Calculated properties

DFT-r2SCAN run on CaLa2Sc (P4/mmm) finished: net magnetic moment μ = 0.14 μ_B/atom
DFT-r2SCAN run on VNi14As (P4/mmm) finished: net magnetic moment μ = 0.37 μ_B/atom
DFT-r2SCAN run on BaRh(PO4)2 (C2/m) finished: net magnetic moment μ = 0.08 μ_B/atom
r2SCAN+rVV10 run on RbLiPaS3 (P21/m) finished: net magnetic moment μ = 0.00 μ_B/atom
DFT-r2SCAN run on Ti12PtSn3 (Pmmm) finished: net magnetic moment μ = 0.06 μ_B/atom
r2SCAN+U run on ScPuO4 (R-3m) finished: net magnetic moment μ = 0.50 μ_B/atom
DFT-r2SCAN run on YSc6Zr (P-6m2) finished: net magnetic moment μ = 0.55 μ_B/atom
r2SCAN+U run on Cu2SnV3(PO4)6 (P1) finished: net magnetic moment μ = 0.08 μ_B/atom
r2SCAN+U run on Rb2FeP2O6 (C2/m) finished: net magnetic moment μ = 0.00 μ_B/atom
DFT-r2SCAN run on Y2Au (Cmc2_1) finished: net magnetic moment μ = 0.00 μ_B/atom
DFT-r2SCAN run on NiPt3Ag2 (P-3m1) finished: net magnetic moment μ = 0.26 μ_B/atom
r2SCAN+U+rVV10 run on Mn(NH3)2Br2 (C2/m) finished: net magnetic moment μ = 0.00 μ_B/atom
DFT-r2SCAN run on BaEuH2Br2 (P4mm) finished: net magnetic moment μ = 0.00 μ_B/atom
r2SCAN+U run on Na2CdNiF6 (P2_1/c) finished: net magnetic moment μ = 0.00 μ_B/atom
DFT-r2SCAN run on Ni2CuAu (I-4m2) finished: net magnetic moment μ = 0.32 μ_B/atom
r2SCAN+U run on Co(SO4)F (P-1) finished: net magnetic moment μ = 0.00 μ_B/atom
DFT-r2SCAN run on Na3LiPu2O6 (C2/m) finished: net magnetic moment μ = 0.00 μ_B/atom
DFT-r2SCAN run on Fe3Ni20B6 (Fm-3m) finished: net magnetic moment μ = 0.50 μ_B/atom
DFT-r2SCAN run on NiRh2Pt6 (C2/m) finished: net magnetic moment μ = 0.51 μ_B/atom
DFT-r2SCAN run on Sc6BBi2 (Fm-3m) finished: net magnetic moment μ = 0.48 μ_B/atom
r2SCAN+U run on VO(SO4)·H2O (P2_12_12_1) finished: net magnetic moment μ = 0.10 μ_B/atom
DFT-r2SCAN run on HfCr4Al (F-43m) finished: net magnetic moment μ = 0.00 μ_B/atom
r2SCAN+rVV10 run on ruthenium(III) iodide (R-3) finished: net magnetic moment μ = 0.25 μ_B/atom
r2SCAN+rVV10 run on C13H11CuNO4 (Cc) finished: net magnetic moment μ = 0.03 μ_B/atom